Calculations on Ni16USi7O32 [P-43m] with r2SCAN+U yield an enthalpy of formation of -2.05 eV atom⁻¹.
With r2SCAN meta-GGA, we obtain for keithconnite (Pd₂₀Te₇) a shear modulus of 23 GPa and a Young's modulus of elasticity of 65 GPa.
With DFT (PBEsol), we obtain for Ba4Cu5Ag [Amm2] a bulk modulus B of 24 GPa.
Calculations on C2 Gd1 K1 O6 [No. 26] with r2SCAN meta-GGA (remark: the magnetic order is undecided) yield a maximum local moment m_max of 6.87 Bohr magnetons, a μ0M of 0.65 T and a min(E_non-FM) − EFM of 0.0 meV per magnetic atom.
With r2SCAN meta-GGA, we obtain for the (101̄4) face of O9 Ru2 Sr3 [No. 166] a work function Φ of 5.33 eV.
With r2SCAN meta-GGA, we obtain for Ba2 Be1 O3 [No. 12] (remark: without LO-TO splitting) a top zone-centre optical mode of 955 cm⁻¹.
Calculations on Ir3 Pt3 Ta1 Ti1 [No. 166] with DFT (PBEsol) yield an enthalpy of formation of -0.74 eV atom⁻¹.
With the study of doping limits (r2SCAN+rVV10, against HSE06's band edges), we obtain for Ca1 N2 Sn1 [No. 33] a p-type Fermi level limit above Ev of 1.19 eV and an n-type Fermi-level limit below EC of -0.59 eV.